Computed values

Crystal & Space group & Theory & Bulk modulus B0 [GPa] \\
\hline
Li2PtSb & F-43m & r2SCAN & 89 \\
C2Co6PtRu & P4/mmm & MACE-MPA-0 (machine-learned potential) & 236 \\